Simulation summary

Task: estimate the DFT-PBE result for Ga_Zn in B2 ZnMn [Pm-3m] (1 in 16).
Answer: electronic DOS in a window of about ±0.4 eV centered on the Fermi energy 0.648 states/eV per atom, total spin magnetic moment of the cell 0.000 Bohr magnetons and largest atomic spin magnetic moment 3.321 Bohr magnetons

Task: estimate the DFT-PBE result for tetragonal MgGePb2N4 [I-4].
Answer: electronic DOS in a window of about ±0.4 eV centered on the Fermi energy 0.191 states/eV per atom